First-principles data

r2SCAN gives Cu2O doped to 10^19.6 cm⁻³ with lithium and grown at 900 °C in 10^0 bar of hydrogen with the anion chemical potential a fraction 0.65 of the way from the anion-poor to the anion-rich limit (remark: hydrogen from H2 or its compound with the anion, whichever gives it the lower chemical potential) an acceptor ionization energy of 0.145 eV and a decimal logarithm of the compensation charge density in cm⁻³ of 16.23.
HSE (33% exact exchange) gives GaN grown in a hydrogen ambient (10^0 bar, 1380 °C, anion share 1) with Mg at a doping level of 10^17.8 cm⁻³ and given a post-growth anneal at 1100 °C (remark: hydrogen from H2 or its compound with the anion, whichever gives it the lower chemical potential) an acceptor ionization energy of 0.461 eV.